Calculations on H$_2$Cd$_2$SiO$_5$ (space group Imm2, #44) with HSE06@PBE yield a calculated energy band gap of 3.91 eV. Calculations on Li2TaNbO6 (space group R3) (+2.4% uniaxial strain along [11-20]) with HSE06@PBE yield a calculated energy band gap of 5.38 eV. With WC, we obtain for SnC (space group P63mc) (+1.5% uniaxial strain along [1-100]) a conduction-band effective mass of 0.08 m_e. Calculations on ScIn2GaO6 (space group R3) (-0.8% uniaxial strain along [11-20]) with LDA yield a cell volume per atom of 11.3 Å³/atom. Calculations on monoclinic Sn3TeSSe4 (space group Cm, #8) with PBEsol (remark: doubtful) yield a hole effective mass m$_h$* harmonically averaged over directions of 0.484 m_e. With LDA, we obtain for CSi$_7$ (space group R3m, #160) a density of states N(E) averaged over approximately E$_F$ ± 0.2 eV of 0.071 states/eV per atom. Calculations on a two-dimensional (2D) nanosheet of ZrSnSe$_4$ (-0.5% uniaxial strain along the shortest lattice vector) with PBEsol yield a density of states N(E) averaged over approximately E$_F$ ± 0.2 eV of 0.196 states/eV per atom, a strain energy E$_s$ of 0.113 meV per atom and an in-plane uniaxial stress (+ tensile, − compressive) of -0.229 N/m. Calculations on AgCuAl2 (space group P-3m1) with PET-OMAD-S (machine-learned potential) yield an elastic modulus C$_{11}$ of 86.20 GPa, an elastic modulus C$_{12}$ of 101.0 GPa, an elastic modulus C$_{13}$ of 60.95 GPa, an elastic modulus C$_{33}$ of 165.9 GPa and an elastic modulus C$_{44}$ of 38.82 GPa.